strained cells' stresses (r²SCAN) gives InGaTe5 [I-4] (temperature: 600, bands: hse06, carriers: electrons, doping: 19) a longitudinal modulus used as AMSET input of 38 GPa.
Eliashberg theory (on r²SCAN's linear response, with PBEsol's spin-orbit correction) predicts that CaSn4 [Cmcm] (spin-orbit: if heavy) has a r2SCAN superconducting transition temperature from isotropic Eliashberg theory including any spin-orbit correction of 4.9 K, a Tc (anisotropic Eliashberg, r2SCAN, any SOC correction included) of 4.9 K, an electron-phonon coupling constant λ of 0.97, an Allen–Dynes logarithmic average frequency of 7.7 meV, a Sommerfeld coefficient γ (r2SCAN, SOC-corrected where applicable) of 11.16 mJ/(mol K²) and a clean-limit London penetration depth (r2SCAN, with any spin-orbit correction) of 51 nm.
r2SCAN predicts that hexagonal ordered ScTe₀.₅S₀.₅ [P6₃/mmc, #194] has a bulk elastic modulus of 87 GPa.
HSE06 predicts that tetragonal CuRbO [I4/mmm, #139] (temperature: 300) has a maximum directional lattice thermal conductivity κ_lat at T = 300 K (BTE with HSE06 force constants) of 1.51 W/m·K, an isotropic average of κl at 300 K in the absence of isotopic disorder (HSE06 Boltzmann transport calculation) of 1.49 W/m·K, a τ_4ph⁻¹/τ_tot⁻¹ for heat-carrying phonons at T = 300 K (HSE06, Boltzmann equation) of 11.7 %, a phonon mean-free-path at a normalised accumulated thermal conductivity of 0.5 at 300 K (Peierls–Boltzmann equation, HSE06) of 13.6 nm, an a-axis lattice thermal conductivity at 300 K (BTE, HSE06) of 1.47 W/m·K and a BTE-calculated LTC along the b axis at 300 K using HSE06 of 1.47 W/m·K.